| Compound | Space group | Theory | Result |
|---|---|---|---|
| Pt3Ti | No. 59 | r²SCAN | computed band gap with spin-orbit coupling 0.00 eV |
| C7H8N2O | P21 | r²SCAN+rVV10 | distance to the next valence band 0.00 eV |